* ScHf4Ti (space group Amm2), -2.4% biaxial strain in the (100) plane: DFT (PBEsol) density of states N(E) averaged over approximately EF ± 0.2 eV 0.731 states/eV per atom, energy relative to the unstrained structure 15.00 meV/atom, direction-averaged in-plane stress σip (positive for tension) -4.857 GPa
* Hf4NiSi (space group I422, No. 97): MACE-MPA-0 (machine-learned potential) formation enthalpy -0.5 eV/atom
* NbAsP (space group C2/m, No. 12), sheared by +2.4% between the [001] and [010] axes: r2SCAN meta-GGA lowest zone-centre optic mode frequency (negative when imaginary) 144.1 cm⁻¹
* ordered GaP0.5As0.5 (space group P3m1, No. 156): r2SCAN meta-GGA computed minimum vertical band gap 1.287 eV; vs measured: GaP0.5As0.5 (alloy, F-43m): smallest direct gap = 2.04 eV (polycrystal, 1e+17 carriers per cm³, 300 K, electroreflectance)